Simulation summary

* SrAgAsO<sub>4</sub> [Cmcm], substitutional N impurity at the O site (N<sub>O</sub>), Wyckoff position 8f (0, 0.25, 0.56), chemical potentials set by the host's decomposition products: r2SCAN with HSE06 band edges formation energy with Fermi level at valence band top (charge +1) 3.54 eV, formation energy with Fermi level at valence band top (charge 0) 4.35 eV, formation energy with Fermi level at valence band top (charge -1) 5.95 eV
* orthorhombic perovskite SrHfO<sub>3</sub> (001) surface [Pnma], terminated by 2 O over O, from the bulk band edges: r2SCAN ionization energy 6.40 eV